Computed values

optB86b-vdW gives the Cd_{Au} defect (site 2 of 2) in hexagonal intermetallic MgAu₆Ag [P-6m2] (1 in 18) (remark: doubtful: it includes the strain energy of another functional's geometry) a substitution energy of -0.05 eV. PBEsol predicts that the Ag_{Mg} defect (site 2 of 2) in rhombohedral Mg₂Zn₅S₇ (magnesium zinc sulfide) [R3m] (1 in 6) has a substitution energy of 3.61 eV. r2SCAN predicts that the Si_{Sb} defect (site 2 of 2) in hexagonal CaSb (calcium antimonide) [P-62m] (1 in 18) has a substitution energy of 1.90 eV. r2SCAN gives Al substituting for Si (5-fold site) in LaFeSi2 [Cmcm] (1 in 16) a substitution energy of 1.15 eV. PET-MAD-S 1.6 (machine-learned potential) gives Sr substituting for Y (15-fold site) in Y5As3 [P63/mcm] (1 in 20) a substitution energy of 0.60 eV. OFR2 gives the Li_{Pd} defect in orthorhombic Pd₂B (palladium boride) [Pnnm] (1 in 16) (remark: doubtful: it includes the strain energy of another functional's geometry) a substitution energy of 0.41 eV. LDA gives the As_{S} defect in berndtite (SnS₂) [P-3m1] (1 in 18) (remark: doubtful: it includes the strain energy of another functional's geometry) a substitution energy of 2.02 eV. rev-vdW-DF2 gives the Bi_{Se} defect in orthorhombic Cd₂HgSeTe₂ [Cmc2₁] (1 in 6) (remark: doubtful: it includes the strain energy of another functional's geometry) a substitution energy of 1.69 eV. PBEsol predicts that the Br_{Te} defect in tetragonal PbTe₂ (lead telluride) [I4/mcm] (1 in 16) has a substitution energy of -0.53 eV. PET-OMat-S (machine-learned potential) gives the Zn_{Cu} defect in tetragonal intermetallic Pt₃CuAl₂ [P4/mmm] (1 in 4) a substitution energy of -0.57 eV. r2SCAN predicts that the Tl_{In} defect in monoclinic intermetallic Mg₂La₃In [C2/m] (1 in 4) has a substitution energy of 0.23 eV. vdW-DF2 gives the Ta_{W} defect in cubic intermetallic WIr₃ [Pm-3m] (1 in 8) (remark: doubtful: it includes the strain energy of another functional's geometry) a substitution energy of -1.81 eV.